When a neutral P interstitial in Ca3BPO3 (space group P63/mmc) (48-atom cell) is calculated with r²SCAN, the calculated widest gap near the Fermi level is 1.724 eV and the calculated gap between filled and empty levels is 0.403 eV.

We ran r²SCAN on the (110) surface of Y2NiF8 (space group C2/m) (5.5 Å film) and found that its electron affinity is 2.31 eV.

We ran r²SCAN on Ag2 Au1 Pt1 (space group #25) and found that its density of states within about 0.2 eV of the Fermi level is 0.321 states/eV per atom and its mean Fermi velocity is 8.673 10⁵ m/s.

When a neutral tungsten-on-zirconium antisite in N2 W1 Zr1 (space group #187) (pure-element reservoirs, 32-atom supercell) is calculated with HSE06 (remark: doubtful: it includes the strain energy of another functional's geometry), the formation energy is 3.51 eV.